DFT results

At the r2SCAN ΔSCF level, the Si-Ga pair (Si<sub>As</sub>–Ga<sub>As</sub>) in zinc-blende GaAs (charge -1, atom: As with 4 Ga at 2.42 to 2.46 Å, 4.0 Å from the defect) (remark: such values missed their lab check; one k-point can split like atoms by about 0.3 eV) shows an As 3d core-level binding energy shift from the defect-free crystal of -0.41 eV, an As 3d BE shift due to initial-state effects, relative to the perfect lattice of -0.39 eV and a final-state contribution to the As 3d core-level shift relative to the perfect crystal of -0.02 eV.